Simulation summary

crystal  symmetry  functional  net magnetization [μB/atom]
ZrTa2N  P4/nmm  r²SCAN+rVV10  0.00